DFT results

- Ca₄P₂O in I4/mmm, under +2.25% shear between [001] and [110]: PBEsol strain energy 1.371 meV per atom, shear stress τ 0.920 GPa